{"formula": "orthorhombic AuYSi", "sg": "Pnma", "xc": "SevenNet-0 (machine-learned potential)", "remark": "without LO-TO splitting", "highest optical phonon frequency at Γ [1/cm]": 284}
{"formula": "orthorhombic AgRu5Y6", "sg": "Immm", "xc": "DFT-PBEsol", "remark": "without LO-TO splitting", "highest optical phonon frequency at Γ [1/cm]": 212}
{"formula": "tetragonal InAgGeO4", "sg": "I-4", "xc": "SevenNet-l3i5 (machine-learned potential)", "remark": "without LO-TO splitting", "highest optical phonon frequency at Γ [1/cm]": 727}
{"formula": "monoclinic Nb2Ta2HfC5", "sg": "C2/m", "xc": "DFT-PBEsol", "remark": "without LO-TO splitting", "highest optical phonon frequency at Γ [1/cm]": 650}